Computed values

formula, space group, system, theory, remark, total magnetic moment per atom [μB per atom]
SrMo₂O₄, #141, -, DFT-PBEsol, -, 0.00
NiGeF₆, #148, -, r2SCAN-L, -, 0.25
Co₃Ni, #221, pressure: 3 GPa, revTPSS, -, 1.41
Sr₂RuZnO₆, #12, -, PBEsol+SOC, -, 0.20
CsOsF₆, #166, -, r2SCAN+D3(BJ), -, 0.38
TbCuP₂, #119, -, PBEsol+SOC, -, 1.42
Cs₂MoF₅, #123, -, DFT (r2SCAN), not the ground state, 0.38
V4Se4Br3Cl, Cm, -, rVV10, -, 0.67
GdSbO4, P2/c, -, hybrid DFT (HSE06), -, 1.17
GdScO₂, #166, pressure: 12 GPa, hybrid DFT (HSE06), -, 1.75
stannite-type CuMn2InSe4, I-42m, -0.75% biaxial strain in the (001) plane, AM05, -, 0.00
La2CrMoO8, C2, "+3% uniaxial strain along [001], other dimensions held", hybrid DFT (HSE06), -, 0.17
MgMoNi2C, P4/mmm, on the lattice of MgFeNi2C, MVS, -, 0.30
Mn₅Ga, #65, -, WC, -, 0.56
CrPt₄Pd, #47, -, DFT-PBEsol, -, 0.20
Sn2MnTe4, C2/m, -, HISS, doubtful: it relaxed to a cell whose proportions differ from the given one's by over 8%, 0.71